Computed values

r2SCAN+rVV10 predicts that Ag2HgGeSe4 (I-42m) has a colour CIELAB (L*) of 60, a colour CIELAB (a*) of -1, a colour CIELAB (b*) of 6 and a colour CIELAB (C*) of 6.